First-principles data

manganese disulfide (MnS2) in Pnnm, (100)-oriented surface by r2SCAN+rVV10 → surface energy 0.56 J/m2
CoNi3Si8 (cobalt nickel silicide) in Pm-3m, (110)-oriented surface, spin-restricted by r²SCAN → surface energy 1.51 J/m2
Mo-Mn compound MoMn in Fd-3m, (110)-oriented surface by GGA-PBEsol → surface energy 2.96 J/m2
(102) Cu2MgSiTe4 surface in I-42m by r²SCAN → surface energy 0.40 J/m2
(110) C15 ScFe2 surface by r²SCAN → surface energy 2.07 J/m2
(001) NdMnAsTe surface in Pmmn by r2SCAN+rVV10 → surface energy 0.46 J/m2
Be4BC2N in R-3m, (11-26) surface by r²SCAN → surface energy 0.90 J/m2
W-Al compound W3Al8 in C2/m, (113)-oriented surface by r²SCAN → surface energy 1.74 J/m2
(111) Cu2GeSb2S6 surface in Cm by r2SCAN+rVV10 (remark: perhaps lowered by a distortion) → surface energy 0.36 J/m2
Cs2CdGe4 (cesium cadmium germanide) in F-43m, (110)-oriented surface by r²SCAN → surface energy 0.31 J/m2
dicalcium silicide (Ca2Si) in P-62m, (11-22)-oriented surface by r²SCAN (remark: may be polar) → surface energy 0.83 J/m2
Li4C3 (lithium carbide) in C2/m, (110)-oriented surface by r²SCAN → surface energy 0.61 J/m2
U-Ti compound UTi in P6/mmm, (10-14)-oriented surface by r²SCAN → surface energy 1.97 J/m2
Mn-Rh-Al compound Mn4RhAl in Amm2, (010)-oriented surface by r²SCAN → surface energy 1.77 J/m2
(013) Sb4B19O2N17Br5F surface in P1 by r2SCAN+rVV10 → surface energy 0.19 J/m2
CoPd3As2 (cobalt palladium arsenide) in P-62m, (11-23)-oriented surface, spin-restricted by r²SCAN → surface energy 1.09 J/m2